Computed values

crystal	system	theory	remark	¹⁷O quadrupolar coupling constant C_Q [MHz]
reduced-density amorphous InGaZnO4 (ρ = 5.24 g cm⁻³)	O atom (bonded to 2 Ga and 1 Zn; 3.34 Å from the defect) at interstitial H (charge +1; as a hydroxyl; nearest metals In at 2.4 Å, In at 2.6 Å, Ga at 2.9 Å, Ga at 3.0 Å and Zn at 3.2 Å)	LAK on r2SCAN geometries	such values missed their lab check; a learned potential made the glass	-4.57